Simulation summary

When Y9Zn2Ga (Cmmm) is calculated with r²SCAN, the volume is 28.4 Å^3/atom.